Computed values

zinc-blende gallium phosphide, Ti_{Ga} center, in its lowest form at each charge by HSE06 (remark: not checked against measurements) => Fermi level above EV at which the stable charge state changes between 0 and -1, for a hydrostatic volume change of -1.5% 1.547 eV, Fermi level above EV at which the stable charge state changes between 0 and -1, for a hydrostatic volume change of +1.5% 1.528 eV, charge transition level ε(0/-1) relative to the VBM at -2% biaxial strain in the (001) plane, most favorable defect orientation 1.515 eV, charge transition level ε(0/-1) relative to the VBM at +2% biaxial strain in the (001) plane, most favorable defect orientation 1.415 eV, CTL (0/-1) from the valence band edge at -1% strain, [110] uniaxial loading, most favourable orientation 1.492 eV, CTL (0/-1) from the valence band edge at +1% strain, [110] uniaxial loading, most favourable orientation 1.507 eV
sapphire (aluminum oxide), Ir_{Al} center, in its lowest form at each charge by HSE06 (remark: the supercell may bias an open shell's anisotropy; not checked against measurements) => Fermi level above EV at which the stable charge state changes between +1 and 0, for a hydrostatic volume change of -1.5% 2.383 eV, Fermi level above EV at which the stable charge state changes between +1 and 0, for a hydrostatic volume change of +1.5% 2.381 eV, Fermi level above EV at which the stable charge state changes between +1 and 0, with -2% biaxial strain in the (001) plane 2.325 eV, Fermi level above EV at which the stable charge state changes between +1 and 0, with +2% biaxial strain in the (001) plane 2.208 eV, CTL (+1/0) from the valence band edge at -1% strain, [100] uniaxial loading, most favourable orientation 2.375 eV, CTL (+1/0) from the valence band edge at +1% strain, [100] uniaxial loading, most favourable orientation 2.357 eV
quartz (silica) [P3221, #154], Os_{Si} center, in its lowest form at each charge by HSE06 (remark: the spin is unsure; the supercell may bias an open shell's anisotropy; not checked against measurements) => Fermi level above EV at which the stable charge state changes between 0 and -1, for a hydrostatic volume change of -1.5% 4.629 eV, Fermi level above EV at which the stable charge state changes between 0 and -1, for a hydrostatic volume change of +1.5% 4.593 eV, Fermi level above EV at which the stable charge state changes between 0 and -1, with -2% biaxial strain in the (001) plane 4.603 eV, Fermi level above EV at which the stable charge state changes between 0 and -1, with +2% biaxial strain in the (001) plane 4.647 eV, CTL (0/-1) from the valence band edge at -1% strain, [100] uniaxial loading, most favourable orientation 4.601 eV, CTL (0/-1) from the valence band edge at +1% strain, [100] uniaxial loading, most favourable orientation 4.545 eV
2H-aluminum nitride, Y_{Al} center, in its lowest form at each charge by HSE06 (remark: not checked against measurements) => Fermi level above EV at which the stable charge state changes between +1 and 0, for a hydrostatic volume change of -1.5% 0.109 eV, Fermi level above EV at which the stable charge state changes between +1 and 0, for a hydrostatic volume change of +1.5% 0.099 eV, Fermi level above EV at which the stable charge state changes between +1 and 0, with -2% biaxial strain in the (001) plane 0.297 eV, CTL (+1/0) from the valence band edge at -1% strain, [100] uniaxial loading, most favourable orientation 0.151 eV, CTL (+1/0) from the valence band edge at +1% strain, [100] uniaxial loading, most favourable orientation 0.074 eV
wurtzite GaN [P63mc], Sb on N's site, in its lowest form at each charge by HSE06 (remark: not checked against measurements) => Fermi level above EV at which the stable charge state changes between +1 and 0, for a hydrostatic volume change of -1.5% 1.027 eV, Fermi level above EV at which the stable charge state changes between +1 and 0, for a hydrostatic volume change of +1.5% 0.997 eV, Fermi level above EV at which the stable charge state changes between +1 and 0, with -2% biaxial strain in the (001) plane 1.072 eV, Fermi level above EV at which the stable charge state changes between +1 and 0, with +2% biaxial strain in the (001) plane 1.039 eV, CTL (+1/0) from the valence band edge at -1% strain, [100] uniaxial loading, most favourable orientation 1.036 eV, CTL (+1/0) from the valence band edge at +1% strain, [100] uniaxial loading, most favourable orientation 1.008 eV
cubic diamond (carbon), nearest-neighbor C_{i}–C_{i} pair, in its lowest form at each charge by HSE06 => Fermi level above EV at which the stable charge state changes between 0 and -1, for a hydrostatic volume change of -1.5% 4.952 eV, Fermi level above EV at which the stable charge state changes between 0 and -1, for a hydrostatic volume change of +1.5% 4.793 eV, charge transition level ε(0/-1) relative to the VBM at -2% biaxial strain in the (001) plane, most favorable defect orientation 4.969 eV, charge transition level ε(0/-1) relative to the VBM at +2% biaxial strain in the (001) plane, most favorable defect orientation 4.314 eV, CTL (0/-1) from the valence band edge at -1% strain, [110] uniaxial loading, most favourable orientation 4.918 eV, CTL (0/-1) from the valence band edge at +1% strain, [110] uniaxial loading, most favourable orientation 4.657 eV
hexagonal lanthana [P-3m1, #164], nearest-neighbor H_{i}–Si_{La} pair, in its lowest form at each charge by HSE06 (remark: not checked against measurements) => Fermi level above EV at which the stable charge state changes between 0 and -2, for a hydrostatic volume change of -1.5% 4.807 eV, Fermi level above EV at which the stable charge state changes between 0 and -2, for a hydrostatic volume change of +1.5% 4.719 eV, Fermi level above EV at which the stable charge state changes between 0 and -2, with -2% biaxial strain in the (001) plane 5.000 eV, Fermi level above EV at which the stable charge state changes between 0 and -2, with +2% biaxial strain in the (001) plane 4.440 eV, CTL (0/-2) from the valence band edge at -1% strain, [100] uniaxial loading, most favourable orientation 4.752 eV, CTL (0/-2) from the valence band edge at +1% strain, [100] uniaxial loading, most favourable orientation 4.727 eV
4H-SiC [P63mc], B on C's site next to O on C's site, in its lowest form at each charge by HSE06 (remark: its two charges lie on unlike sites or axes; not checked against measurements) => Fermi level above EV at which the stable charge state changes between 0 and -1, for a hydrostatic volume change of -1.5% 2.608 eV, Fermi level above EV at which the stable charge state changes between 0 and -1, for a hydrostatic volume change of +1.5% 2.551 eV, Fermi level above EV at which the stable charge state changes between 0 and -1, with +2% biaxial strain in the (001) plane 2.612 eV, CTL (0/-1) from the valence band edge at -1% strain, [100] uniaxial loading, most favourable orientation 2.405 eV, CTL (0/-1) from the valence band edge at +1% strain, [100] uniaxial loading, most favourable orientation 2.537 eV
copper(I) oxide [Pn-3m, #224], H_{i} center, in its lowest form at each charge by HSE06 (remark: the supercell may bias an open shell's anisotropy; not checked against measurements) => Fermi level above EV at which the stable charge state changes between +1 and 0, for a hydrostatic volume change of -1.5% 0.715 eV, Fermi level above EV at which the stable charge state changes between +1 and 0, for a hydrostatic volume change of +1.5% 0.871 eV, charge transition level ε(+1/0) relative to the VBM at -2% biaxial strain in the (001) plane, most favorable defect orientation 0.651 eV, charge transition level ε(+1/0) relative to the VBM at +2% biaxial strain in the (001) plane, most favorable defect orientation 0.733 eV, CTL (+1/0) from the valence band edge at -1% strain, [110] uniaxial loading, most favourable orientation 0.750 eV, CTL (+1/0) from the valence band edge at +1% strain, [110] uniaxial loading, most favourable orientation 0.774 eV
HZO [Pc, #7], nearest-neighbor N_{O}–F_{O} pair, an ordered alloy, in its lowest form at each charge by HSE06 (remark: its two charges lie on unlike sites or axes; not checked against measurements) => Fermi level above EV at which the stable charge state changes between +2 and 0, for a hydrostatic volume change of -1.5% 1.730 eV, Fermi level above EV at which the stable charge state changes between +2 and 0, for a hydrostatic volume change of +1.5% 1.804 eV, Fermi level above EV at which the stable charge state changes between +2 and 0, with -2% biaxial strain in the (001) plane 1.717 eV, Fermi level above EV at which the stable charge state changes between +2 and 0, with +2% biaxial strain in the (001) plane 1.837 eV, thermodynamic transition level ε(+2/0) relative to the valence band maximum, uniaxial stress along [100] giving -1% strain 1.758 eV, thermodynamic transition level ε(+2/0) relative to the valence band maximum, uniaxial stress along [100] giving +1% strain 1.772 eV
bixbyite In2O3 [Ia-3], interstitial N, in its lowest form at each charge by HSE06 (remark: the supercell may bias an open shell's anisotropy; not checked against measurements) => Fermi level above EV at which the stable charge state changes between +2 and +1, for a hydrostatic volume change of -1.5% 2.077 eV, Fermi level above EV at which the stable charge state changes between +2 and +1, for a hydrostatic volume change of +1.5% 2.142 eV, charge transition level ε(+2/+1) relative to the VBM at -2% biaxial strain in the (001) plane, most favorable defect orientation 2.175 eV, charge transition level ε(+2/+1) relative to the VBM at +2% biaxial strain in the (001) plane, most favorable defect orientation 2.272 eV, CTL (+2/+1) from the valence band edge at -1% strain, [110] uniaxial loading, most favourable orientation 2.118 eV, CTL (+2/+1) from the valence band edge at +1% strain, [110] uniaxial loading, most favourable orientation 2.106 eV
β-gallium(III) oxide [C2/m, #12], nearest-neighbor Ti_{Ga}–C_{O} pair, in its lowest form at each charge by HSE06 (remark: the pair may not be bound; its two charges lie on unlike sites or axes; not checked against measurements) => Fermi level above EV at which the stable charge state changes between +3 and +1, for a hydrostatic volume change of -1.5% 1.964 eV, Fermi level above EV at which the stable charge state changes between +3 and +1, for a hydrostatic volume change of +1.5% 2.019 eV, Fermi level above EV at which the stable charge state changes between +3 and +1, with -2% biaxial strain in the (001) plane 2.181 eV, Fermi level above EV at which the stable charge state changes between +3 and +1, with +2% biaxial strain in the (001) plane 1.734 eV, thermodynamic transition level ε(+3/+1) relative to the valence band maximum, uniaxial stress along [100] giving -1% strain 2.069 eV, thermodynamic transition level ε(+3/+1) relative to the valence band maximum, uniaxial stress along [100] giving +1% strain 1.909 eV